Simulation summary

monoclinic Ag4 Co1 Ni3 [Pm, monoclinic] by PET-OMat-S (machine-learned potential) -> arithmetic mean of the Voigt and Reuss shear moduli 35.23 GPa, VRH Young's modulus 96.18 GPa, maximum phonon frequency at Γ (simulation cell) 251.7 1/cm, Voigt-Reuss-Hill Poisson ratio ν$_{VRH}$ 0.365, longitudinal wave speed c$_{L}$ in a polycrystal 4.147 km/s, polycrystalline transverse sound velocity 1.912 km/s
CdPb4Se5 [I4/mmm], on the lattice of CdSn4Se5 by PET-OMat-S (machine-learned potential) -> arithmetic mean of the Voigt and Reuss shear moduli 22.83 GPa, VRH Young's modulus 60.48 GPa, elastic stiffness c11 87.97 GPa, elastic stiffness c12 63.79 GPa, elastic stiffness c13 18.91 GPa, elastic stiffness c33 137.7 GPa
rhombohedral Al2 In1 Ni4 Y1 [R-3m, rhombohedral] by MACE-MPA-0 (machine-learned potential) -> arithmetic mean of the Voigt and Reuss shear moduli 36.68 GPa, VRH Young's modulus 95.99 GPa, elastic stiffness c11 170.7 GPa, elastic stiffness c12 71.41 GPa, elastic stiffness c13 54.05 GPa, elastic stiffness c33 93.24 GPa
cubic Cs2 La1 O6 Ru1 [Fm-3m, cubic] by MACE-MPA-0 (machine-learned potential) -> arithmetic mean of the Voigt and Reuss shear moduli 36.73 GPa, VRH Young's modulus 96.98 GPa, elastic stiffness c11 145.7 GPa, elastic stiffness c12 61.93 GPa, elastic stiffness c44 33.66 GPa, Voigt-Reuss-Hill Poisson ratio ν$_{VRH}$ 0.320
rhombohedral Hg1 S1 [R3m, rhombohedral] by r2SCAN -> arithmetic mean of the Voigt and Reuss shear moduli 14.53 GPa, VRH Young's modulus 40.25 GPa, elastic stiffness c11 79.59 GPa, elastic stiffness c12 51.51 GPa, elastic stiffness c13 43.22 GPa, elastic stiffness c33 89.54 GPa
triclinic ordered Hf$_{0.25}$Zr$_{0.75}$Si$_{2}$ [P-1, triclinic] by PET-MAD-S 1.6 (machine-learned potential) -> arithmetic mean of the Voigt and Reuss shear moduli 93.64 GPa, VRH Young's modulus 224.7 GPa, maximum phonon frequency at Γ (simulation cell) 445.2 1/cm, energy difference ΔE with respect to the Cm ordered configuration 0.044 meV/atom, Voigt-Reuss-Hill Poisson ratio ν$_{VRH}$ 0.200, longitudinal wave speed c$_{L}$ in a polycrystal 6.646 km/s
GaAsO4 [P21/c] by SevenNet-l3i5 (machine-learned potential) -> arithmetic mean of the Voigt and Reuss shear moduli 104.1 GPa, VRH Young's modulus 262.4 GPa, Voigt-Reuss-Hill Poisson ratio ν$_{VRH}$ 0.260, longitudinal wave speed c$_{L}$ in a polycrystal 7.454 km/s, polycrystalline transverse sound velocity 4.245 km/s, Debye temperature (elastic) 652.2 K
rhombohedral Cl1 S1 Sc1 [R3m, rhombohedral] by rev-vdW-DF2 -> arithmetic mean of the Voigt and Reuss shear moduli 6.83 GPa, VRH Young's modulus 18.37 GPa, elastic stiffness c11 40.67 GPa, elastic stiffness c12 19.95 GPa, elastic stiffness c13 11.23 GPa